Simulation summary

unpassivated a-InGaZnO4, recoil ejection of O from the surface, 0 K, 1.16 nm² cell, O kicked outward along the normal, 1 O-Zn and 2 O-Ga bonds to the surface, 0.90 Å below the topmost atom by DFT (r2SCAN) (remark: a learned potential made the glass) -> length of the O-Zn bond anchoring it to the surface prior to recoil 1.83 Å, ⟨d(O-Ga)⟩ to the surface before the kick 1.89 Å, Bader charge on the kicked O atom before the kick -1.25 e, mean Bader charge ⟨q_Ga⟩ of its bonding partners before the recoil 1.85 e, mean Bader charge ⟨q_Zn⟩ of its bonding partners before the recoil 1.25 e
tetragonal diplatinum silicide (Pt2Si) (I4/mmm), isolated [001] wire in vacuum, 0.77 nm in diameter,, Pt12Si6 per period, 18 atoms in total by RPBE on rescaled r2SCAN geometries (remark: run without spin, though it may be magnetic) -> N(E_F) 0.857 states/(eV atom)
H-terminated Ge(111) (one H per surface Ge atom), etch step (*Ge)SiH2F → *GeF + SiH2(g) (SiH2 leaving), 1.25 nm² supercell by r2SCAN+rVV10 (remark: other bonds change too; the saddle covers only part of the step; so low a frequency is only rough) -> ν_imag(TS) (lower bound) 128 cm⁻¹
reaction Al(N(CH3)2)Cl* → AlCl* + N(CH3)2* on Al/Cu-terminated θ-CuAl2(101) by harmonic transition-state theory on r2SCAN+rVV10//rev-vdW-DF2 (remark: the same calculation in rev-vdW-DF2 missed its lab check on barriers) -> log10 k_f(200 °C) in s⁻¹ 4.0, log10 k_f(300 °C) in s⁻¹ 5.6, log10 k_f(400 °C) in s⁻¹ 6.8, log₁₀(k_−1/s⁻¹), reverse step, per site with θ = 1 for each reacting adsorbate, T = 300 °C 6.5
aqueous-phase reaction between HF and Al(OH)2(PH2)(H2O) forming PH3 and AlF(OH)2(H2O), undissociated solutes at 1 mol L⁻¹ in pure water, no explicit solvent molecules by r2SCAN-D4/SMD//B3LYP-D4 (remark: checked against only a few measurements; the continuum hydrates HF too weakly) -> change in Gibbs energy on reaction at 25 °C -150.3 kJ/mol
CCHCHCC at Al-terminated ZrAl3(110) (D0₂₃ phase) by optB88-vdW//rev-vdW-DF2 (remark: the same calculation in rev-vdW-DF2 missed its lab check) -> ΔE_form (ref. CH4(g) and H2(g)) 6.64 eV
β-Ga2O3 (C2/m), Gd on Ga's site, octahedral Ga site, neutral, 1e20 defects/cm³ by HSE06 (partly with r2SCAN force constants) + T-matrix and Boltzmann transport (remark: the same calculation in r2SCAN missed its lab check; the longest shear waves are probably too slow) -> mean inverse phonon lifetime at 1 THz from the defect mass difference alone 0.14 ns⁻¹
fluorinated monoclinic HfO2(001), with 7.6 bridging F per nm², then modified (O replaced by 2 F: 0.9 per nm²), recoil ejection of HfF3 from the surface, kick along the outward normal to the group HfF3 as a whole with ligands that it shared with its neighbours, which has 4 Hf-O and 3 F-Hf bonds to the surface and whose Hf lies 2.30 Å below the highest atom, 1.06 nm² cell at 0 K, one trajectory after a recoil of 23.94 eV, the departing fragment being the kicked atoms with any ligands that hung on them, less any that have broken away by r2SCAN molecular dynamics (remark: may be off, as the trajectory didn't conserve energy well) -> spin moment integrated in the departing fragment's atomic spheres at 13.29 fs 0.00 μB, spin moment integrated in the departing fragment's atomic spheres at 26.16 fs 0.00 μB, spin moment integrated in the departing fragment's atomic spheres at 39.89 fs 0.00 μB, spin moment integrated in the departing fragment's atomic spheres at 54.9 fs 0.00 μB, spin moment integrated in the departing fragment's atomic spheres at 72.59 fs 0.00 μB, spin moment integrated in the departing fragment's atomic spheres at 90.39 fs 0.00 μB
amorphous gallium zinc oxide with an atomic Ga:Zn ratio of 1:2, O atom (neighbours Ga at 1.84 Å (which has 4 O), Zn at 2.05 Å (4 O), Zn at 2.05 Å (4 O), Zn at 2.09 Å (4 O)), sample 5, generated by quenching, no defect introduced, smeared by 1 eV, energy axis anchored to the peak position measured for ZnO by r2SCAN with a full core hole (remark: not checked against measurements; a learned potential made the glass) -> absorption cross-section at the only O K-edge peak 1.30 Mb
wurtzite gallium nitride, lithium on the gallium site, charge state -2, C_3v symmetry by DFT (r2SCAN) -> average distance between the defect Li atom and 4 neighboring N atoms 2.026 Å, net integrated spin magnetization 0 μB
the reaction IrF6* → IrF5* + F* on Ir(211) precovered with 7.3 O per nm², 1.09 nm² cell by harmonic transition-state theory on rev-vdW-DF2 (remark: this method missed its lab check on clean surfaces' barriers; the layer rearranges into a higher form than its reference, and a lower one may exist; any barrier to entering the layer is left out; may be too fast, as any rise to the separated fragments isn't counted) -> log10 γ (reaction probability per gas-phase collision with the surface, no blocking by the layer, 300 °C) 0.0
a-InGaZnO (In:Ga:Zn = 2:1:2), O atom (bonded to 2 In and 2 Zn; 3.54 Å from the defect) at an O vacancy with one H 2.2 Å away (charge -1; as H on metal; the missing O was bonded to 3 In and 1 Ga; the metals nearest to the vacant site are Ga at 1.6 Å, In at 2.2 Å, In at 2.5 Å, In at 2.5 Å and Ga at 3.4 Å) by DFT (r2SCAN) (remark: not checked against measurements; a learned potential made the glass; it may ionize in a larger cell; metals trap two of the electrons, and in HSE06 such forms are almost never as stable as charge +1; without the cell's charged background, about 0.2 eV higher per unit of positive charge; with the core hole its sign may differ) -> ΔE_B(O 1s, initial state) with respect to the pristine-film O average 0.33 eV, O 1s BE shift (initial state only, same atom, defective minus pristine) 0.19 eV
InAl3P4 (P-43m), Ta on In's site, an ordered alloy by DD-RSH-CAM (remark: spin-orbit coupling matters here, and is left out; less sure for a partly filled d or f shell; a charge may not be stable) -> acceptor ionization energy (0/-) 2.54 eV, (0/-) CTL below the CBM 0.01 eV
hydroxylated (111)-oriented slab of bixbyite In2O3 with 3.4 bridged OH groups per nm², Ga atom (in CH4GaO; bonded to O and C, and to 2 O of the surface) of the adsorbed product of the step O-GaMe2* + H2O → O-GaMe(OH)* + CH4 (earlier: GaMe3 binds at O-H and loses Me as CH4), surface concentration Γ = 0.56 nm⁻² by r2SCAN on r2SCAN+rVV10 geometries (remark: the product may have lower forms) -> ground-state q_Bader(Ga) 1.66 e, q_Bader(Ga) with the core hole (hole charge included) 2.03 e, Bader electrons gained by the adsorbate upon core-hole creation (overestimates the charge transfer) 0.30
outward hopping of atomic B at the W(100) facet, boron at 1.2 atoms per nm², moving from its lowest energy minimum at depths of 2.15 to 4.3 Å to its lowest at depths up to 2.15 Å by RPBE on rescaled rev-vdW-DF2 geometries (remark: not checked against measurements; a lower route may have been missed) -> overall ΔE‡ (no ZPE correction) 1.80 eV
amorphous SiOₓ with x = 1.75 (modelled as Si40O70), reaction Si-Si + NH3 → Si-NH2 + H-Si of one molecule with one Si-Si bond, at one 2.3 Å bond picked for a low product, with the attacked Si bonded to 3 O and 1 Si, and the leaving Si to 3 O and 1 Si at angles of 110°, 110° and 111° to the bond by transition-state theory on r2SCAN+rVV10 (remark: not checked against measurements; the glass is a bond-switching model; other bonds change too; no tunnelling or back reaction) -> log10 of the attempt frequency in s⁻¹ at 25 °C, including the zero-point energy factor 15.3, log₁₀ k (k in s⁻¹, from the reactant complex, 400 °C) -3.1, base-10 logarithm of the per-bond reaction rate in s⁻¹ under equilibrium with the gas phase (p = 1 bar, T = 400 °C) -11.3, log10 of the attempt frequency in s⁻¹ at 400 °C, including the zero-point energy factor 13.9, log₁₀ k (k in s⁻¹, from the reactant complex, 900 °C) 3.8, base-10 logarithm of the per-bond reaction rate in s⁻¹ under equilibrium with the gas phase (p = 1 bar, T = 900 °C) -4.3
tetragonal SrTiO3(001) with SrO termination, initially bare, after exchange of 9.9 O/nm², each for 2 F, surface unit cell of 1.21 nm² by r2SCAN+rVV10 (remark: a rebuilt layer, which a real surface needn't reach) -> initial-state mean Bader charge of the surface strontium atoms that go on to bond 1 added F 1.63 e, mean net atomic charge (Bader) after modification, surface Sr with 1 added F neighbours 1.63 e, average backbond length to O before the modification for surface Sr bound to 1 of the added F (intact backbonds only) 2.731 Å, mean interatomic distance along intact Sr–O back bonds in the modified surface, for surface Sr binding 1 added F 2.726 Å
single Mn adatom at a type-A step edge (square microfacet) of Hf(0001) by RPBE (remark: the same calculation in r2SCAN+rVV10 missed its lab check on metal adatoms; functionals disagree on its spin; the slab's magnetism may be an artefact) -> step-foot adsorption energy, E_ads = E(slab+atom) − E(slab) − E(atom) -3.167 eV
α-cristobalite SiO2(101) with 4.9 single silanols per nm², band of the Hf-O stretch of OH bonded to Hf (mixed with the motion of the slab's own bonds; the higher in wavenumber of 2 such; one mode per cell) at the reacting site before the step O-Hf(C5H5)(OH)2* + H2O → O-Hf(OH)3* + CpH (earlier: HfCp(NMe2)3 binds at O-H and loses NMe2 as HNMe2, then H2O replaces the grafted group's NMe2 with OH, releasing HNMe2 (twice)), 1.6 nm² cell by r2SCAN+rVV10 (remark: not checked against measurements; less sure, as it couples to atoms that were held) -> out-of-plane IR intensity per cell 5.3 km/mol
interstitial Si inside the layer of free-standing monolayer WSi2N4 by dielectric-dependent range-separated hybrid r2SCAN -> stable defect charge q (E_F = midgap) 0.00 e, stable charge state, max. 1 e, most negative stable charge state -1 e
a-InGaZnO (In:Ga:Zn = 1:4:1), Zn atom (bonded to 5 O at 1.95 to 2.22 Å), defect-free, melt-quenched sample 4 by DFT (r2SCAN) (remark: such values missed their lab check; a learned potential made the glass) -> ⁶⁷Zn quadrupolar coupling constant C_Q 20.8 MHz, EFG tensor asymmetry 0.45
TaSi2 (P6222), Cr migration by the interstitial mechanism by DFT (r2SCAN) (remark: not checked against measurements; a lower path may be missing) -> diffusion barrier along [001] 1.90 eV, activation energy for migration in three dimensions 2.15 eV, solution energy at the highest saddle point, relative to bulk Cr 5.12 eV
bare Cu(100), C atom (bonded to 3 C) of intact adsorbed Ru(EtCp)2, coverage 0.99 per nm² by r2SCAN ΔSCF on r2SCAN+rVV10 geometries (remark: not checked against measurements; partly dissociated, with a bond stretched by over 18%) -> core-level C 1s binding-energy shift (relative to C bonded to 3 C and Ru in gaseous Ru(EtCp)2, after adding the adsorbate-free surface's work function) -0.83 eV, initial-state part of the C 1s shift (relative to C bonded to 3 C and Ru in gaseous Ru(EtCp)2, after adding the adsorbate-free surface's work function) 1.46 eV, final-state (screening) part of the C 1s shift (relative to C bonded to 3 C and Ru in gaseous Ru(EtCp)2, after adding the adsorbate-free surface's work function) -2.29 eV
ZrCl4 over Pt(111) partly covered by a (2×2) O adlayer of one-quarter monolayer in fcc threefold hollows, molecular adsorbate, areal density 0.94 nm⁻² by vdW-DF2 (remark: a bond of the surface opens) -> shortest bond from adsorbate Zr to surface O 1.90 Å